DFT results

We ran r²SCAN molecular dynamics on a recoiling Te atom in Sb2Te3 (tetradymite structure, bonded to 3 Sb, 140-atom cell at 0 K, at r2SCAN+rVV10's lattice, kicked about 3° off [11-20], 42° from pointing at a bonded neighbour, on a line that passes 0.2 Å from the Te atom 4.3 Å ahead) and found that its farthest excursion of the struck atom (after a recoil of 6.91 eV) is 2.45 Å, its farthest excursion of the struck atom (after a recoil of 7.57 eV) is 2.72 Å, its farthest excursion of the struck atom (after a recoil of 8.29 eV) is 3.17 Å, its farthest excursion of the struck atom (after a recoil of 9.95 eV) is 3.65 Å, its farthest excursion of the struck atom (after a recoil of 11.9 eV) is 3.93 Å and its farthest excursion of the struck atom (after a recoil of 13.1 eV) is 4.12 Å.
We ran r²SCAN molecular dynamics on a recoiling As atom in AlAs [No. 216] (bonded to 4 Al, 144-atom cell at 0 K, kicked about 3° off [100], 52° from pointing at a bonded neighbour, on a line that passes 1.9 Å from the Al atom 4.3 Å ahead) and found that its farthest excursion of the struck atom (after a recoil of 6.91 eV) is 1.64 Å, its farthest excursion of the struck atom (after a recoil of 8.29 eV) is 1.92 Å, its farthest excursion of the struck atom (after a recoil of 9.95 eV) is 2.58 Å, its farthest excursion of the struck atom (after a recoil of 11.9 eV) is 3.12 Å, its farthest excursion of the struck atom (after a recoil of 13.1 eV) is 3.61 Å and its farthest excursion of the struck atom (after a recoil of 14.3 eV) is 5.35 Å.
We ran r²SCAN molecular dynamics on a recoiling Ga atom in GaN [No. 186] (wurtzite structure, bonded to 4 N, 192-atom cell at 0 K, kicked about 3° off [0001], 3° from pointing at a bonded neighbour, on a line that passes 0.1 Å from the N atom 1.9 Å ahead) and found that its farthest excursion of the struck atom (after a recoil of 11.9 eV) is 1.19 Å, its farthest excursion of the struck atom (after a recoil of 14.3 eV) is 1.32 Å, its farthest excursion of the struck atom (after a recoil of 17.2 eV) is 1.47 Å, its farthest excursion of the struck atom (after a recoil of 20.6 eV) is 1.61 Å, its farthest excursion of the struck atom (after a recoil of 24.8 eV) is 1.75 Å and its farthest excursion of the struck atom (after a recoil of 29.7 eV) is 1.89 Å.
We ran r²SCAN molecular dynamics on a recoiling As atom in InGaAs2 (CuAu-ordered zinc blende structure, bonded to 2 Ga and 2 In, 144-atom cell at 0 K, kicked along [1 -0.03 0.14], 47° from pointing at a bonded neighbour, on a line that passes 1.8 Å from the Ga atom 4.5 Å ahead) and found that its farthest excursion of the struck atom (after a recoil of 6.91 eV) is 1.80 Å, its farthest excursion of the struck atom (after a recoil of 8.29 eV) is 2.30 Å, its farthest excursion of the struck atom (after a recoil of 9.95 eV) is 3.05 Å, its farthest excursion of the struck atom (after a recoil of 10.9 eV) is 3.29 Å and its farthest excursion of the struck atom (after a recoil of 11.9 eV) is 4.30 Å.